compound  symmetry  system  functional  remark  result  measured
Cs2AlGaS4  C2  -1.2% biaxial strain in the (001) plane  DFT (r2SCAN)  -  volume per atom 30.8 Å3/atom  -
TaWMo2  P2/m, #10  -1% biaxial strain in the (001) plane  DFT-PBE  -  volume per atom 16.2 Å3/atom  -
CdPb4Se5  I-4m2  -  PBE+D3(BJ)  doubtful  directionally averaged hole effective mass (harmonic mean) 0.604 m_0  -
CuZn4As3  P-6m2  -  PET-OMat-S (machine-learned potential)  -  E_form 0.09 eV per atom  -
CoNi2Cu  I-4m2, #119  -  EAM (force field)  -  volume per atom 11.2 Å3/atom  -
SrPbTi2O6  P4/mmm  -1% uniaxial strain along [001]  DFT (r2SCAN)  -  theoretical energy band gap 2.24 eV  Pb0.5Sr0.5TiO3 (alloy): optical gap = 3.55 eV (film)
Mg2GeZnO4  P4mm, #99  -  SevenNet-l3i5 (machine-learned potential)  -  isotropic shear modulus μ (Hill approximation) 19.67 GPa; Hill-averaged Young's modulus 50.79 GPa; elastic modulus C11 202.6 GPa; elastic modulus C12 38.22 GPa; elastic modulus C13 8.58 GPa; elastic modulus C33 22.75 GPa  -
anticotunnite Cs2Se  -  started as Pnma  DFT-PBE  -  theoretical direct gap Eg,dir 1.959 eV  -